Computed values

GeSiS2Se2 (space group C2), C2 order with 50% unlike pairs by PET-OMAD-S (machine-learned potential) -> ΔE relative to the C2 ordered structure (67% unlike pairs) 1.088 meV per atom
SeS2 (space group C2, no. 5), P1 chemical order, 67% hetero-pairs by PBE+D3(BJ) -> ΔE relative to the C2 ordered structure (67% unlike pairs) 0.000 meV per atom